{"formula": "VAlO3", "sg": "C2/m", "xc": "DFT-r2SCAN", "ρ [g/cc]": 4.361, "mean distance to the closest neighbouring atom [Å]": 1.876, "lattice parameter along the a axis [Å]": 10.86, "unit cell dimension b [Å]": 2.891, "c-axis lattice parameter [Å]": 6.336, "β (conventional cell) [°]": 105.4}
{"formula": "MoTi2ZrGe8", "sg": "C222", "xc": "DFT-r2SCAN", "ρ [g/cc]": 7.370, "mean distance to the closest neighbouring atom [Å]": 2.627, "lattice parameter along the a axis [Å]": 8.706, "unit cell dimension b [Å]": 8.859, "c-axis lattice parameter [Å]": 5.048, "average bond length from Zr to its 10 closest atoms [Å]": 2.849}
{"formula": "Rb4NaAgLi2Te4", "sg": "I-42m", "xc": "DFT-PBEsol", "ρ [g/cc]": 4.212, "mean distance to the closest neighbouring atom [Å]": 3.140, "lattice parameter along the a axis [Å]": 7.004, "c-axis lattice parameter [Å]": 16.02, "average bond length from Na to its 4 closest atoms [Å]": 3.013, "average bond length from Ag to its 4 closest atoms [Å]": 2.870}
{"formula": "ordered Zr0.75Ti0.25CoGe", "sg": "Cm", "xc": "DFT-r2SCAN", "ρ [g/cc]": 7.693, "mean distance to the closest neighbouring atom [Å]": 2.441, "lattice parameter along the a axis [Å]": 14.72, "unit cell dimension b [Å]": 4.042, "c-axis lattice parameter [Å]": 6.987, "β (conventional cell) [°]": 118.3}
{"formula": "Nb10Se3O", "sg": "Amm2", "xc": "r²SCAN+D3(BJ)", "ρ [g/cc]": 7.825, "mean distance to the closest neighbouring atom [Å]": 2.588, "lattice parameter along the a axis [Å]": 4.648, "unit cell dimension b [Å]": 4.644, "c-axis lattice parameter [Å]": 23.24, "average bond length from O to its 6 closest atoms [Å]": 2.490}
{"formula": "HfTa", "sg": "Pm-3m", "xc": "DFT-r2SCAN", "ρ [g/cc]": 15.04, "mean distance to the closest neighbouring atom [Å]": 2.954, "average bond length from Ta to its 8 closest atoms [Å]": 2.954, "average bond length from Hf to its 8 closest atoms [Å]": 2.954}
{"formula": "NiSrS2O", "sg": "Cmcm", "xc": "DFT-r2SCAN", "ρ [g/cc]": 4.389, "mean distance to the closest neighbouring atom [Å]": 2.222, "lattice parameter along the a axis [Å]": 5.143, "unit cell dimension b [Å]": 11.75, "c-axis lattice parameter [Å]": 5.673, "average bond length from O to its 2 closest atoms [Å]": 1.858}
{"formula": "Pt2Ni3Rh3Ag", "sg": "Cm", "xc": "DFT-r2SCAN", "ρ [g/cc]": 13.24, "mean distance to the closest neighbouring atom [Å]": 2.599, "lattice parameter along the a axis [Å]": 11.49, "unit cell dimension b [Å]": 3.730, "c-axis lattice parameter [Å]": 8.119, "β (conventional cell) [°]": 134.9}
{"formula": "Ru2PbBaO6", "sg": "P3m1", "xc": "DFT-r2SCAN", "ρ [g/cc]": 7.231, "mean distance to the closest neighbouring atom [Å]": 2.094, "lattice parameter along the a axis [Å]": 5.779, "c-axis lattice parameter [Å]": 5.103, "average bond length from Ba to its 9 closest atoms [Å]": 2.865, "average bond length from Pb to its 9 closest atoms [Å]": 2.820}
{"formula": "ordered Hf0.75Zr0.25CoZn", "sg": "Cm", "xc": "DFT-r2SCAN", "ρ [g/cc]": 10.47, "mean distance to the closest neighbouring atom [Å]": 2.547, "lattice parameter along the a axis [Å]": 7.974, "unit cell dimension b [Å]": 10.09, "c-axis lattice parameter [Å]": 4.858, "β (conventional cell) [°]": 114.1}
{"formula": "Ni8Pt4CoMn", "sg": "P-1", "xc": "DFT-PBEsol", "ρ [g/cc]": 13.41, "mean distance to the closest neighbouring atom [Å]": 2.487, "lattice parameter along the a axis [Å]": 4.442, "unit cell dimension b [Å]": 5.251, "c-axis lattice parameter [Å]": 8.041, "average bond length from Co to its 12 closest atoms [Å]": 2.622}
{"formula": "ordered Sr0.25Ca0.75Ag2Al2", "sg": "I4mm", "xc": "DFT-r2SCAN", "ρ [g/cc]": 5.091, "mean distance to the closest neighbouring atom [Å]": 2.745, "average bond length from Sr to its 16 closest atoms [Å]": 3.457, "average bond length from Ca to its 16 closest atoms [Å]": 3.422}